Calculated properties

compound  symmetry  case  method  remark  result
a-Ga-Zn-O (cation ratio Ga:Zn = 2:1)  -  Ga atom (with a share of the trapped electrons; neighbours O at 1.88 and 1.89 Å; nearest metal Ga at 2.59 Å; 4.17 Å from the defect) at interstitial H (charge -1; as a hydroxyl; nearest metals Ga at 2.2 Å, Ga at 2.2 Å, Zn at 2.4 Å, Ga at 2.9 Å and Ga at 3.1 Å)  DFT (r2SCAN)  not checked against measurements; a learned potential made the glass; metals trap two of the electrons; without the cell's charged background, about 0.2 eV higher per unit of positive charge; with the core hole its sign may differ  initial-state Ga 1s binding-energy shift (relative to its element's mean in the defect-free film) 0.15 eV; initial-state Ga 1s binding-energy shift (relative to the same atom without the defect) -0.47 eV
otherwise H-covered Si0.5Ge0.5(001)-2×1  -  band of the symmetric Ge-H stretch of GeH3 bonded to Si (2 modes per cell) at the reacting site after the step Ge2H6(g) → GeH3* + GeH3* (at the two atoms of one dimer (bare Si and bare Si)), 2.5 nm² cell  rev-vdW-DF2  the product may have lower forms  mean length of the stretching bonds 1.543 Å
splitting of Si(OSiH$_{3}$)(CH$_{3}$)$_{2}$–OSiH$_{3}$ (a cluster mimicking low-k organosilica) at the Si–O bond by F⁻ in water  -  with 3 extra explicit water molecules and 1 M etchant, via an associative route  r²SCAN-D4/SMD//B3LYP-D4  this method missed its lab check  Gibbs energy of the reactant complex relative to the separated reactants (25 °C) 36.4 kJ/mol; Gibbs energy of the intermediate relative to the separated reactants (adduct, 25 °C) 64.7 kJ/mol; Gibbs energy of the second transition state relative to the separated reactants (Si-O breaks, 25 °C) 78.7 kJ/mol; Gibbs energy of the product complex relative to the separated reactants (25 °C) 51.1 kJ/mol
isolated Ni adatom on single-layer WS$_{2}$  -  -  transition-state theory on r²SCAN+rVV10  this method missed its lab check on barriers  rate per path of hopping in the easiest direction (25 °C) 0.00018 s⁻¹; rate per path of hopping in the easiest direction (100 °C) 0.37 s⁻¹; rate per path of hopping in the easiest direction (250 °C) 2200 s⁻¹; rate per path of hopping in the easiest direction (400 °C) 280000 s⁻¹
bare a-InGaZnO$_{4}$  -  N atom (bonded to 2 C and Zr, and to Ga of the surface) of intact adsorbed ZrCp(NMe2)3, θ = 0.86 nm⁻²  r²SCAN ΔSCF on r²SCAN+rVV10 geometries  not checked against measurements; one small patch, and a learned potential made the glass; at best metastable, as a reacted form is lower  core-level N 1s binding-energy shift (relative to N bonded to 2 C and Zr in gaseous ZrCp(NMe2)3, a mean over 3 such atoms) 1.25 eV; initial-state part of the N 1s shift (relative to N bonded to 2 C and Zr in gaseous ZrCp(NMe2)3, a mean over 3 such atoms) 2.29 eV; final-state (screening) part of the N 1s shift (relative to N bonded to 2 C and Zr in gaseous ZrCp(NMe2)3, a mean over 3 such atoms) -1.04 eV
Pt$_{2}$Al$_{3}$  P$\bar{3}$m1, #164  nearest-neighbor V$_\text{Al}$–O$_\text{i}$ pair, Al vacancy on the 2d site  RPBE + defect scattering theory  not checked against measurements; only metastable, as the same atoms are lower as a pair  residual resistivity in the dilute limit (averaged over directions) 30.8 μΩ cm per at.%
gaseous WF4(NH2)  -  name: amidotetrafluorotungsten  G0W0@ωB97X-D3(BJ)//ωB97X-D3(BJ)  not checked against measurements  binding energy of occupied level 1 (counted from the highest, with levels of like energy grouped) 8.8 eV; binding energy of occupied level 2 (counted from the highest, with levels of like energy grouped) 12.0 eV; binding energy of occupied level 3 (counted from the highest, with levels of like energy grouped) 14.3 eV; binding energy of occupied level 4 (counted from the highest, with levels of like energy grouped) 14.7 eV; binding energy of occupied level 5 (counted from the highest, with levels of like energy grouped) 15.2 eV; binding energy of occupied level 6 (counted from the highest, with levels of like energy grouped) 15.6 eV
β-silicon nitride  -  nearest-neighbor Hf$_\text{Si}$–C$_\text{Si}$ pair, total spin moment of 1 μB in the +1 charge state and 0 μB in the 0 charge state, with a metastable structure in the 0 charge state  hybrid DFT (HSE06)  -  transition level above valence band (+1/0) 1.03 eV; transition level below conduction band (+1/0) 4.73 eV
W in place of an interfacial Al atom in the NiAl(110)/Ru(0001) coincidence cell  -  one solute per 0.93 nm² of interface, lattice-matched at 8:15 surface cells with a 30° twist, mismatch strain of -0.2% and -2.2% taken up by Ru  DFT (r2SCAN)  not checked against measurements; an idealized interface, with no sites tried inside the Ru  segregation energy from a substitutional site in bulk NiAl (negative if bound) (most stable site) -0.70 eV
gas-phase Cl/N(CH$_{3}$)$_{2}$ exchange between Ti(CH$_{3}$)Cl$_{3}$ and Al(N(CH$_{3}$)$_{2}$)3 yielding Ti(N(CH$_{3}$)$_{2}$)(CH$_{3}$)Cl$_{2}$ and Al(N(CH$_{3}$)$_{2}$)2Cl  -  -  ωB97M-V//ωB97X-D3(BJ)  not checked against measurements  reaction enthalpy at 298 K -34.1 kJ/mol; Gibbs energy of reaction at 100 °C and 1 bar -45.8 kJ/mol; Gibbs energy of reaction at 200 °C and 1 bar -48.7 kJ/mol; Gibbs energy of reaction at 300 °C and 1 bar -51.5 kJ/mol; Gibbs energy of reaction at 400 °C and 1 bar -54.3 kJ/mol
monoclinic ZrO2  P21/c  Ga on Zr's site next to N on O's site, charge +3, spin 1/2, on the O site with 3 Zr at a mean 2.09 Å, about C1 symmetry, nucleus: O with 1 N at 1.35 Å and 2 Zr at 2.19 to 2.31 Å, 1.35 Å from the atom with the most spin  DD-PBE0 on HSE06 geometries  -  isotropic ¹⁷O hyperfine coupling a -10.8 MHz; axial ¹⁷O hyperfine coupling b (A∥ = a + 2b) -22.1 MHz; quadrupole coupling eQVzz/h of ¹⁷O -12.7 MHz; net spin on the atom (in its Voronoi cell) 0.119 electrons
a Si dangling bond (backed by one Ge, one O and one Si) near the interface of HfO2/SiO2 on Si0.5Ge0.5(001) strained to Si  -  0.4 Å into the Si0.5Ge0.5 from interface 4, the lower (001) face of Si0.5Ge0.5 against SiO2, total charge 0, reaction: among the atoms of Si• + HF, a step that breaks Hf-F and forms Si-F  DFT (r2SCAN)  one path at one site in one model; the products have a lower arrangement; not checked against measurements  energy of the final state relative to the neutral dangling bond alone and HF in the gas -1.16 eV
HCOO adsorbed on (CH$_{3}$)$_{3}$CN-precovered Mo(110) with 1.7 (CH$_{3}$)$_{3}$CN per nm²  -  1.75 nm² of surface per periodic cell  RPBE//rev-vdW-DF2  the same calculation in rev-vdW-DF2 missed its lab check on clean surfaces; the clean surface's cell may differ in width  change in adsorption energy from the clean surface (positive if weaker) -0.10 eV
aqueous cleavage of the Ga-O bond of Ga(OH)2(H2O)-OZn(OH)(H2O)2 (a cluster model of an oxide of In, Ga, Zn or Sn, such as IGZO or ITO) by oxalic acid  -  plus 3 explicit H2O, etchant conc. 1 M, route beginning with attachment of the incoming group to the metal  ωB97M-V/SMD//B3LYP-D4  this method missed its lab check; no saddle was found, so a constrained structure stands in for it; includes the metal's uptake of water; the metal may hold too few waters; forms with a further bridge, which can be much lower, were left out  electronic energy of the second transition state relative to the separated reactants (Ga-O forms) -135.8 kJ/mol
second transition state (TS2) on the pathway in which OH⁻ attacks Al(OH)$_{2}$(H$_{2}$O)-AsH$_{2}$ (a cluster representing AlAs) in water and breaks its Al–As bond  -  3 further explicit waters, etchant at 1 mol/L, hydrolysis; at this point: H transfer  B3LYP-D4/C-PCM  -  Al-As distance (bond to the leaving group) 4.141 Å; magnitude of the imaginary frequency 1096 cm-1
bilayer of GaSe-type Ga2SSe (Se-Ga-Ga-S from the bottom) on SnS2 sliding from AbC AccA to AbC BaaB stacking  -  registry given bottom first, anions in caps, strained to a shared lattice constant a  DFT (LDA)  not checked against measurements  peak interlayer shear stress (out of AbC AccA stacking) 415 MPa
wet-etch cleavage of the Ge–O bond of Ge(GeH$_{3}$)(OH)$_{2}$–OGeH$_{3}$ (Ge native-oxide cluster model) by HCl(aq)  -  reactants plus 3 explicit H2O, preformed etchant complex conc. 1 M, associative mechanism  ωB97M-V/C-PCM//B3LYP-D4  this method missed its lab check; the change with temperature is unreliable  log10 of the Eyring rate per bond in s⁻¹ (80 °C, 1 mol/L of preassociated etchant) 9.3
a-In-Ga-O (cation ratio In:Ga = 3:1)  -  Ga atom (bonded to 5 O; to 6 O without the defect; 2.21 Å from the defect) at an O vacancy holding two H (charge +2; as one H on metal and a hydroxyl; the missing O was bonded to 3 In and 1 Ga; nearest metals In at 2.1 Å, Ga at 2.2 Å, In at 2.2 Å, In at 2.5 Å and In at 3.4 Å)  LAK on r²SCAN geometries  such values missed their lab check; a learned potential made the glass  quadrupole coupling C_Q of ⁷¹Ga -15.3 MHz
the reaction WO2Cl2* → WOCl2* + O* on Si-terminated tetragonal WSi2(112) precovered with 12.1 O per nm²  -  1.24 nm² cell  r²SCAN+rVV10//rev-vdW-DF2  the same calculation in rev-vdW-DF2 missed its lab check on clean surfaces' barriers; the barrier may be far too high, as the path may not begin at the reactant's lowest pose; the surface itself rearranges; the layer rearranges into a higher form than its reference, and a lower one may exist; may include a further rebuilding of the surface; only an estimate, as no saddle converged  energy of the transition state relative to the gas-phase reactant -1.68 eV; energy of the transition state less that on the clean surface, both relative to the gas 0.48 eV
layered hexagonal (held flat) GaN with Ca on 25% of the cation sites and Nb on 12.5% of the cation sites  -  stress-free, one quasi-random Ga30Ca12Nb6N48 cell  DFT (r2SCAN)  not checked against measurements  lattice constant a 3.548 Å; lattice constant c 4.637 Å
ordered Mg$_{0.125}$Zn$_{0.875}$Se  F$\bar{4}$3m, #216  As$_\text{Mg}$, atomically ordered alloy, each species in equilibrium with its pure elemental phase  hybrid DFT (HSE06)  not checked against measurements  formation energy with Fermi level in mid gap 4.04 eV; most stable charge with Fermi level in mid gap 1 e; formation energy with Fermi level at valence band top (charge +2) 2.46 eV; formation energy with Fermi level at valence band top (charge +1) 2.79 eV; formation energy with Fermi level at valence band top (charge 0) 4.67 eV; formation energy with Fermi level at valence band top (charge -1) 6.95 eV
t-phase ZrO$_{2}$ (space group P42/nmc) with 12.5 cation% Ce  -  epitaxially strained to the (111) plane of the polar phase at 0% biaxial strain, in its own lowest-energy orientation, single Zr$_{28}$Ce$_{4}$O$_{64}$ SQS  DFT (r2SCAN)  the same calculation in r2SCAN+rVV10 missed its lab check  energy relative to the polar Pca21 film 14.3 meV per formula unit
α-cristobalite SiO$_{2}$(101) with 4.9 Q³ silanols/nm²  -  Y atom (in C10H10Y; bonded to 10 C, and to 2 O of the surface) of the adsorbed product of the step O-H* + YCp3 → O-Y(C5H5)2* + CpH, θ = 0.61 nm⁻²  r²SCAN ΔSCF on r²SCAN+rVV10 geometries  its lab check passed, but had no case like this; its calibration, in a metal, may not carry over; the product may have lower forms; less sure for a transition metal in a compound  core-level Y 3d5/2 binding energy (from the vacuum level of the adsorbate-free surface, calibrated to one measured line) 162.35 eV
amorphous In-Ga-Zn oxide (In:Ga:Zn = 1:4:1)  -  Ga atom (bonded to 4 O; 3.75 Å from the defect) at interstitial H (charge +1; as a hydroxyl; nearest metals Ga at 2.4 Å, Zn at 2.5 Å, In at 2.6 Å, In at 2.8 Å and Zn at 3.4 Å)  DFT (r2SCAN)  not checked against measurements; a learned potential made the glass; without the cell's charged background, about 0.2 eV higher per unit of positive charge; with the core hole its sign may differ  initial-state Ga 1s binding-energy shift (relative to its element's mean in the defect-free film) 0.05 eV; initial-state Ga 1s binding-energy shift (relative to the same atom without the defect) 0.09 eV